DFT results

Formula, Space group, Theory, Magnetization [T]
UThBa2S6, "P2_1/c, no. 14", r2SCAN+rVV10, 0.081